Si substituting for Al (next to 6 Al, 2 Cu and 6 Ru) in Ru5CuAl6 in C2/m (1 in 12) was studied in AM05 (remark: doubtful: it includes the strain energy of another functional's geometry), where its substitution energy equals -0.68 eV.